Computed values

Crystal	Case	Theory	Remark	Result
subsurface O interstitial at the Al-terminated θ-CuAl2(001) surface	O coverage 5.5 atoms/nm² (4 per cell), most weakly bound atom at its most stable site 2.15–5 Å below the surface, the rest staying adsorbed	rev-vdW-DF2	-	largest displacement of a host atom (in the cell, from all its O atoms together) 0.66 Å; strain energy of the host lattice (in the cell, from all its O atoms together) 0.88 eV
the transition state for diffusion of O into the Rh(100) surface	1.7 O atoms/nm², between its most stable site up to 2.15 Å deep and that 2.15 to 4.3 Å deep	rev-vdW-DF2	the saddle leads to a state with a displaced host atom	largest displacement of a host atom 0.83 Å; strain energy of the host lattice 2.37 eV
C adsorbed on Si-terminated ZrSi2(021)	axes c < a < b, 1.6 C atoms/nm², most stable site	rev-vdW-DF2	-	largest displacement of a host atom 0.22 Å; strain energy of the host lattice 0.27 eV
S absorbed interstitially below the stepped Ru(10-15) surface	1.0 S/nm², most stable site at depth ≤ 2.15 Å	rev-vdW-DF2	a host atom moved far off its site; metastable, as a structure with a displaced host atom lies lower	largest displacement of a host atom 1.49 Å; strain energy of the host lattice 3.13 eV
saddle point for F migration into the Al-terminated (100) surface of NiAl	weakest-bound atom of a 4.5 atoms/nm² F adlayer (3 per supercell), between its preferred adsorption site and its preferred subsurface site in the top 2.15 Å, others still adsorbed	rev-vdW-DF2	the saddle leads to a state with another adatom moved	largest displacement of a host atom (in the cell, from all its F atoms together) 0.98 Å; strain energy of the host lattice (in the cell, from all its F atoms together) 1.92 eV
transition-state structure for O diffusing into NiSi(010) (Ni/Si termination)	b<a<c, 1.7 O/nm², connecting the ground-state surface site and the ground-state site at depth ≤ 2.15 Å	rev-vdW-DF2	a whole plane shifted sideways, so it may depend on the slab's size	largest displacement of a host atom 1.38 Å; strain energy of the host lattice 2.91 eV
atomic N on the Sc-terminated ScSi(010) surface	axes c < a < b, the most weakly bound atom of an adsorbed layer of 5.2 N atoms/nm² (3 per cell), with the others left on the surface, most stable site	rev-vdW-DF2	-	largest displacement of a host atom (in the cell, from all its N atoms together) 0.38 Å; strain energy of the host lattice (in the cell, from all its N atoms together) 1.50 eV
C49-TiSi2(021), Si termination, with F in a subsurface interstitial site	axes a < c < b, the most weakly bound atom of an adsorbed layer of 9.8 F atoms/nm² (8 per cell), with the others left on the surface, most stable site up to 2.37 Å deep	rev-vdW-DF2	the real surface would probably be partly covered by its own adatoms; a host atom moved far off its site; metastable, as a structure with a displaced host atom lies lower	largest displacement of a host atom (in the cell, from all its F atoms together) 1.61 Å; strain energy of the host lattice (in the cell, from all its F atoms together) 6.47 eV